At the r²SCAN+rVV10 level, an N atom (bonded to N) of intact adsorbed N2 on clean α-Al$_{2}$O$_{3}$(0001) (at a coverage of 0.73/nm²) shows a N-N bond distance of 1.09 Å and a Δz above the uppermost heavy atom of the adsorbate-free surface of 3.4 Å. According to RPBE at r²SCAN's lattice, interstitial N in α-GaN (charge state +2, C1 symmetry, close to Cs) has a nitrogen–nitrogen bond distance in the defect centre of 1.202 Å. At the r²SCAN+rVV10 level, an N atom (bonded to N and C; accepting an H bond from O) of intact adsorbed benzotriazole on ($\bar{1}$11)-oriented monoclinic HfO$_{2}$ after surface hydroxylation (2.3 × 10¹⁴ terminal and 2.3 × 10¹⁴ bridging OH groups/cm²) (at a coverage of 0.76/nm²) shows a N-N bond distance of 1.30 Å, a nitrogen–carbon bond length of 1.36 Å, an accepted H-bond length (H···acceptor, O donor) of 1.88 Å and a Δz above the uppermost heavy atom of the adsorbate-free surface of 1.4 Å. At the r²SCAN+rVV10 level, a surface N atom (bonded to N of the adsorbate; 0.9 Å above the adsorbate-free surface's top heavy atom) beside reacted NF3 (split into N2 (with N from the slab, with no bond to the surface), 2 × F (on Si) and HF (with H from the slab, with no bond to the surface)) on non-crystalline Si$_{3}$N$_{4}$ functionalized with NH$_{2}$ at 4.3 groups/nm² and NH at 4.3 groups/nm² (at a coverage of 0.86/nm²) (remark: one small patch, and a learned potential made the glass; the surface is metastable, as it has a lower form; other products may be lower) shows a nitrogen–nitrogen bond length to the adsorbed species of 1.09 Å. At the r²SCAN+rVV10 level, an N atom (in N2O; bonded to N, and to C of the surface) of reacted N2O (turned into CH3N2O (with CH3 from the slab, on Si)) on α-cristobalite-type SiO$_{2}$(101) with 4.9 CH$_{3}$/nm² attached to surface silicon atoms (at a coverage of 0.61/nm²) (remark: other products may be lower) shows a N-N bond distance of 1.20 Å, a distance from adsorbate N to the bonded surface C atom of 1.46 Å and a Δz above the uppermost heavy atom of the adsorbate-free surface of 1.2 Å.